First-principles data

Within PBE0, CuCs3F6 (P-1) is found to have a theoretical HOMO-LUMO gap of 4.503 eV and a maximum atom-resolved spin moment of 1.212 μB. Neutral Zr_Pt (next to 6 Al and 3 Zr) in AlPtZr (P-62c) (36-atom cell, chemical potentials of the pure elements) was studied in r²SCAN, where its defect formation energy equals 4.14 eV. Neutral Va_S (next to 2 Mo and 1 Nb) in VMoNb2S8 (Pmm2) (periodic cell with 24 atoms) was studied in r2SCAN+D3(BJ), where its mean outward displacement of first-shell atoms from the defect site equals 0.039 Å and its maximum displacement of a host atom from its unrelaxed position equals 0.164 Å. Within r²SCAN, GaAlCu2SeTe3 (Cm) is found to have an average distance from Ga to its 4 nearest neighbors of 2.616 Å and an average distance from Al to its 4 nearest neighbors of 2.586 Å. A (101)-oriented surface of CuPt5W4 (P4/mmm) (10.8 Å slab) was studied in HSE06 (remark: doubtful: it includes the strain energy of another functional's geometry), where its surface formation energy equals 2.72 J m-2. A neutral Mg vacancy (14-fold site) in Mg4PdAg2Sn (R-3m) (32-atom cell) was studied in HSE06, where its mean density of states in a window of roughly ±0.4 eV centred on EF equals 0.258 states/eV per atom. Within PBEsol, a (100)-oriented surface of TiZrSi (P4/nmm) (5.6 Å slab) is found to have a mean density of states in a window of roughly ±0.2 eV centred on EF of 1.429 states/eV per atom. Within PBEsol, Ir3Mo (P63/mmc) is found to have a mean density of states in a window of roughly ±0.4 eV centred on EF of 0.616 states/eV per atom. The (100) surface of La2AgCu (Pmn21) (9.4 Å film) was studied in HISS+SOC, where its mean density of states in a window of roughly ±0.2 eV centred on EF equals 0.848 states/eV per atom. The (110) surface of CsVCl6 (F-43m) (17.7 Å film) was studied in r²SCAN, where its surface formation energy equals 0.06 J m-2. Within HSE06, Ni4Au2CuAgPb8 (C2/m) is found to have a theoretical Eg of 0.00 eV. BiHfCd (Fmmm) was studied in WC, where its mean density of states in a window of roughly ±0.4 eV centred on EF equals 0.501 states/eV per atom. A (100)-oriented surface of YLa2Mg (I-4m2) (12.3 Å slab) was studied in PBEsol, where its mean density of states in a window of roughly ±0.2 eV centred on EF equals 1.434 states/eV per atom. Within LDA, a (11-20)-oriented surface of ZrLiCsF6 (P312) (5.5 Å slab) is found to have a theoretical Eg of 6.91 eV. Within HSE06, a (11-20)-oriented surface of chromium aluminium carbide (R-3m) (5.6 Å slab) is found to have a net magnetic moment μ of 1.32 μB/atom. Within PET-OMat-S (machine-learned potential), Pt substituting for Cu in Cu2In2Sb (C2/m) (1 in 12) (remark: doubtful: it relaxed to a cell whose proportions differ from the given one's by over 8%) is found to have a ΔE_sub of -0.96 eV. InPdPtLa (R3m) was studied in OFR2, where its mean density of states in a window of roughly ±0.2 eV centred on EF equals 0.523 states/eV per atom and its avg. Fermi velocity vF equals 5.628 10⁵ m/s. Within PBEsol, NaAgGa2Te4 (I-42m) is found to have an average volume per atom of 31.5 Å3/atom. Within PBEsol, V2Ta3Hf2C7 (R3m) is found to have a ΔEf of -0.71 eV per atom. trivanadium tetrasulfide (C2/m) was studied in HSE06, where its theoretical Eg equals 0.00 eV. Pt_Pd (site 1 of 3) in Ga3Pd4Ca2Si (P-4m2) (12.5% Pt doping) was studied in r²SCAN, where its unit-cell edge length a equals 4.194 Å, its length of lattice vector c equals 10.48 Å, its ⟨d⟩ from the doped site to its 4 NNs equals 2.511 Å and its ΔV_atom/V_atom equals 0.262 %. The (110) surface of WIr2In (P4/mmm) (16.1 Å film) was studied in r2SCAN+SOC, where its WF equals 4.67 eV. Sc4Ge2N (I4/mmm) was studied in PBEsol, where its average volume per atom equals 17.8 Å3/atom. Within HSE06, the (110) surface of WRu3CoSi5 (P4mm) (8.2 Å film) (remark: doubtful: the k-mesh, or the interpolation on it, may be too coarse) is found to have a WF of 4.84 eV. Within BEEF-vdW, Cu_Fe (next to 6 Fe, 4 Ti and 4 Zr) in Fe3Ti2Zr (P4/mmm) (on 1 of 12 sublattice sites) is found to have a mean density of states in a window of roughly ±0.4 eV centred on EF of 0.610 states/eV per atom. Within r²SCAN, PdSr2O4 (Pbam) is found to have a unit-cell edge length a of 6.094 Å, a unit cell dimension b of 9.836 Å and a length of lattice vector c of 3.311 Å. Au substituting for Mg in Mg2SnGeN4 (Pmn21) (1 in 8) was studied in LDA, where its theoretical largest gap near EF equals 0.661 eV and its theoretical HOMO-LUMO gap equals 0.093 eV. Neutral Va_Ag (site 3 of 4) in Ag2Pt3 (P1) (periodic cell with 30 atoms) was studied in r²SCAN, where its mean outward displacement of first-shell atoms from the defect site equals -0.050 Å and its maximum displacement of a host atom from its unrelaxed position equals 0.095 Å. RuCo3Ge3Si (R3) was studied in r²SCAN, where its mean density of states in a window of roughly ±0.4 eV centred on EF equals 0.415 states/eV per atom, its spin polarization near EF equals -27.08 % and its maximum atom-resolved spin moment equals 0.844 μB. A slab cut parallel to the (010) plane of WSi2C3 (~14 Å thick, indexed on the ordered crystal's axes, outermost C replaced by Ge) was studied in PBEsol, where its WF equals 4.49 eV. Within PBEsol, a neutral Ti vacancy in TiCo (Pnma) (32-atom cell) is found to have a mean density of states in a window of roughly ±0.4 eV centred on EF of 0.919 states/eV per atom. A (11-20)-oriented surface of BiZnSrH (P3m1) (6.7 Å slab) was studied in r2SCAN+D4, where its surface formation energy equals 0.65 J m-2.